Simulation summary

Q: What does r2SCAN meta-GGA give for NiPd2Sn4 in C2/m?
A: The mean Ni Bader volume is 14.4 Å^3, the mean Pd Bader volume is 20.3 Å^3 and the mean Sn Bader volume is 21.6 Å^3.

Q: What does r2SCAN meta-GGA give for Cs2NaPO4 in P21/m?
A: The mean Cs Bader volume is 32.5 Å^3, the mean Na Bader volume is 8.4 Å^3, the mean P Bader volume is 2.9 Å^3 and the mean O Bader volume is 17.1 Å^3.

Task: estimate the r2SCAN meta-GGA result for Th(BH4)3 in Fm-3c.
Answer: mean Th Bader volume 20.8 Å^3, mean B Bader volume 3.7 Å^3 and mean H Bader volume 9.8 Å^3

Task: estimate the r²SCAN+U result for NaCo(CO3)2 in R-3.
Answer: mean Na Bader volume 8.0 Å^3, mean Co Bader volume 7.3 Å^3, mean C Bader volume 3.0 Å^3 and mean O Bader volume 12.6 Å^3

Task: estimate the r2SCAN meta-GGA result for Sr3PdGa3Ge2 in P-62m.
Answer: mean Sr Bader volume 18.7 Å^3, mean Pd Bader volume 25.0 Å^3, mean Ga Bader volume 21.9 Å^3 and mean Ge Bader volume 30.3 Å^3

Q: What does r2SCAN meta-GGA give for Sr3Zn2In9 in Immm?
A: The mean Sr Bader volume is 20.8 Å^3, the mean Zn Bader volume is 21.7 Å^3 and the mean In Bader volume is 29.5 Å^3.

Task: estimate the r²SCAN+rVV10 result for AuInSe2 in P42/m.
Answer: mean Au Bader volume 32.1 Å^3, mean In Bader volume 19.1 Å^3 and mean Se Bader volume 34.3 Å^3

Task: estimate the r²SCAN+U result for BaMnIrO6 in P312.
Answer: mean Ba Bader volume 25.7 Å^3, mean Mn Bader volume 6.7 Å^3, mean Ir Bader volume 10.9 Å^3 and mean O Bader volume 14.4 Å^3